Calculated properties

hybrid DFT (HSE06) gives double perovskite Ba2PrTaO6 in C2/m (remark: 4f moments left out) a net magnetic moment of 0.0 μB/atom.